First-principles data

Task: estimate the r²SCAN result for orthorhombic AuIn2La in Cmcm, No. 63.
Answer: number of 5s electrons per indium atom in filled states 1.1, In 5s-band center vs. E_F (occupied states) -5.98 eV, number of 5p electrons per indium atom in filled states 2.1 and In 5p-band center vs. E_F (occupied states) -2.95 eV

Task: estimate the r2SCAN+rVV10 result for tetragonal Ag2MnSe4Si in I-42m, No. 121.
Answer: nearest-neighbour bond length d(Si–Se) 2.29 angstrom, nearest-neighbour bond length d(Mn–Se) 2.55 angstrom and nearest-neighbour bond length d(Ag–Se) 2.62 angstrom